Computed values

According to r²SCAN+rVV10, rhombohedral LaInBr₄ in R-3m, no. 166 has a distance to the next valence band of 1.09 eV. At the r²SCAN+U level, tetragonal NiCoFeF₆ in P4₂nm, no. 102 shows a mean Bader charge (Ni) of 1.51 e, a mean Bader charge (Co) of 1.56 e, a mean Bader charge (Fe) of 1.61 e and a mean Bader charge (F) of -0.78 e. According to r²SCAN+rVV10, monoclinic aluminium thiophosphate in C2/m, no. 12 has an electron mass within layers of 0.48 m_e, an electron density of states mass of 1.3 m_e, an effective density of conduction states at 300 K of 3.6e+19 per cm³, a distance to the next conduction band of 0.13 eV, a hole mass of 1.3 m_e and a hole mass within layers of 1.0 m_e. At the r²SCAN+rVV10 level, monoclinic Sr₅CaSe₆ in C2/m, no. 12 shows an energy above hull of 8 meV/atom, a cohesive energy of 4.72 eV/atom and a density of 4.45 g/cm³.